First-principles data

Formula, System, Theory, Remark, Result
amorphous InGaZnO4 (cooled at 270 K/ps), "Ga atom (bonded to 4 O; 3.21 Å from the defect) at interstitial H (charge -1; as H on metal; nearest metals Zn at 1.7 Å, Zn at 1.7 Å, Zn at 2.4 Å, Zn at 2.5 Å and Zn at 3.0 Å)", LAK on r2SCAN geometries, such values missed their lab check; a learned potential made the glass; usually not the lowest form at this charge, quadrupole coupling C_Q of ⁷¹Ga 20.1 MHz
reaction MoO2(acac)2* + O* → MoO2(acac)* + CH3C(O)2CHC(CH3)O* on Mo(111), acac: acetylacetonate, optB88-vdW//rev-vdW-DF2, this method puts whole depositions too far uphill, reaction energy (each species adsorbed separately) -0.56 eV
B-Nb2O5, "chromium dopant on a niobium site (Cr(Nb)), with the pure elements as reservoirs", DFT-HSE06, a hybrid suits this metal reservoir poorly; not checked against measurements, formation energy with Fermi level in mid gap 4.57 eV; most stable charge with Fermi level in mid gap -2 e; formation energy with Fermi level at valence band top (charge +1) 3.93 eV; formation energy with Fermi level at valence band top (charge 0) 5.18 eV; formation energy with Fermi level at valence band top (charge -1) 6.91 eV; formation energy with Fermi level at valence band top (charge -2) 8.74 eV
gas-phase reaction GaH2(vinyl) → GaH + C2H4, -, ωB97M-V//PBE0-D3(BJ), not checked against measurements, activation enthalpy at 298 K (one step) 260.0 kJ/mol; Gibbs energy of activation at 298 K and 1 bar (one step) 258 kJ/mol; Gibbs energy of activation at 500 K and 1 bar (one step) 257 kJ/mol; Gibbs energy of activation at 700 K and 1 bar (one step) 257 kJ/mol